Simulation summary

Calculations on Tl3TeBr in C2/m ((100) biaxial strain, ε = +1.5%) with hybrid DFT (HSE06) (remark: without LO-TO splitting) yield a highest zone-center phonon frequency of 98 cm⁻¹.
Calculations on YInGaAlAs4 in Pm with DFT (r2SCAN) (remark: without LO-TO splitting) yield a highest zone-center phonon frequency of 349 cm⁻¹.
With PET-MAD-S 1.6 (machine-learned potential), we obtain for CsZn4P2As in P4/mmm (remark: without LO-TO splitting) a highest zone-center phonon frequency of 312 cm⁻¹.
With hybrid DFT (HSE06), we obtain for MgPt2Ga in I4/mmm (remark: without LO-TO splitting) a highest zone-center phonon frequency of 309 cm⁻¹.
With GFN1-xTB (tight binding), we obtain for Ga3AlNAs3 in Amm2 (remark: without LO-TO splitting) a highest zone-center phonon frequency of 398 cm⁻¹.
With r2SCAN+D3(BJ), we obtain for Au2Br3Cl in Pm (remark: without LO-TO splitting) a highest zone-center phonon frequency of 235 cm⁻¹.
Calculations on HgInPTe in R3m (lattice parameters set to HgInPSe values) with DFT (r2SCAN) (remark: without LO-TO splitting) yield a highest zone-center phonon frequency of 323 cm⁻¹.
With SevenNet-0 (machine-learned potential), we obtain for CsPdI3 (cesium palladium iodide) in C2/m (remark: doubtful: it relaxed to a cell whose proportions differ from the given one's by over 8%; without LO-TO splitting) a highest zone-center phonon frequency of 177 cm⁻¹.